DFT results

AlMgO4V (No. 63) by r²SCAN → formation energy per atom -2.86 eV atom⁻¹
PdSi6 (No. 63) by r²SCAN → magnetic moment per atom 0.00 μB/atom
Cr2ZrGeSe6 (Fdd2) by r²SCAN → formation energy per atom -0.89 eV atom⁻¹
Al5AuSi4 (No. 63) by r²SCAN → cell volume per atom 18.6 Å^3/atom
monoclinic O2Zr (No. 14) by r2SCAN+U → magnetic moment per atom 0.00 μB/atom
CrCuMgTe3 (No. 12) by r2SCAN+rVV10 → ρ 5.98 g/cm3, energy relative to the most stable decomposition products 125 meV per atom, cohesive energy per atom 3.31 eV atom⁻¹, electronic density of states at the Fermi level N(E_F) 0.32 per eV per atom
MnSn3 (No. 2) by PBEsol+DMFT at 600 K with a fixed double counting, paramagnetic → DMFT gap in the paramagnetic phase 0.0 eV, largest unscreened (instantaneous) local moment along one axis within DMFT 3.40 Bohr magnetons, largest long-lived local moment along one axis in paramagnetic DMFT 3.18 Bohr magnetons
CoMnSn2Th (No. 129), (111) slab by r²SCAN → surface energy γ 1.14 J/m²